Calculated properties

monoclinic Sr2Pd2Bi (#15) was studied in r2SCAN+rVV10, where its CIELAB lightness L* equals 72, its redness (a*) equals -1, its CIELAB b* equals 3 and its C* (CIELAB color) equals 3.
Within r2SCAN, SrPt2Al2 (P4/nmm) is found to have a CIELAB lightness L* of 85, a redness (a*) of -2, a CIELAB b* of 8 and a C* (CIELAB color) of 8.
Within r2SCAN, monoclinic La8RuZn2 (#12) is found to have a CIELAB lightness L* of 84, a redness (a*) of 0.00, a CIELAB b* of 3 and a C* (CIELAB color) of 3.
trigonal CaMgNi2Ge2 (#164) was studied in r2SCAN, where its CIELAB lightness L* equals 74, its redness (a*) equals 4, its CIELAB b* equals 15 and its C* (CIELAB color) equals 16.
Within r2SCAN, hexagonal LaIrIn (#189) is found to have a CIELAB lightness L* of 77, a redness (a*) of -6, a CIELAB b* of -2 and a C* (CIELAB color) of 6.
rhombohedral ZrCuAl2 (#166) was studied in r2SCAN, where its CIELAB lightness L* equals 78, its redness (a*) equals 0.00, its CIELAB b* equals 0.00 and its C* (CIELAB color) equals 0.00.
orthorhombic Sc2Zn3Al3 (#38) was studied in r2SCAN, where its CIELAB lightness L* equals 81, its redness (a*) equals -1, its CIELAB b* equals 6 and its C* (CIELAB color) equals 6.
Within r2SCAN, trigonal Rh3Zn2Sn (#164) is found to have a CIELAB lightness L* of 77, a redness (a*) of -3, a CIELAB b* of 4 and a C* (CIELAB color) of 5.
HfTiB4 (Immm) was studied in r2SCAN, where its CIELAB lightness L* equals 78, its redness (a*) equals -1, its CIELAB b* equals 4 and its C* (CIELAB color) equals 5.
Cu8Au2Ge (C2/m) was studied in r2SCAN, where its CIELAB lightness L* equals 86, its redness (a*) equals 0.00, its CIELAB b* equals 6 and its C* (CIELAB color) equals 6.
monoclinic SrAg11Zn (#12) was studied in r2SCAN, where its CIELAB lightness L* equals 93, its redness (a*) equals 0.00, its CIELAB b* equals 3 and its C* (CIELAB color) equals 3.
orthorhombic Ni8Si2P (#71) was studied in r2SCAN, where its CIELAB lightness L* equals 80, its redness (a*) equals 0.00, its CIELAB b* equals 9 and its C* (CIELAB color) equals 9.
CaMg4Ge3 (P4/mmm) was studied in r2SCAN, where its CIELAB lightness L* equals 76, its redness (a*) equals 0.00, its CIELAB b* equals -3 and its C* (CIELAB color) equals 3.
tetragonal Cu2AuSnSe4 (#121) was studied in r2SCAN, where its CIELAB lightness L* equals 54, its redness (a*) equals 4, its CIELAB b* equals -4 and its C* (CIELAB color) equals 6.
Within r2SCAN, tetragonal SrRhGa (#129) is found to have a CIELAB lightness L* of 75, a redness (a*) of 8, a CIELAB b* of 4 and a C* (CIELAB color) of 8.
SrCaIr4 (F-43m) was studied in r2SCAN, where its CIELAB lightness L* equals 88, its redness (a*) equals -1, its CIELAB b* equals 3 and its C* (CIELAB color) equals 3.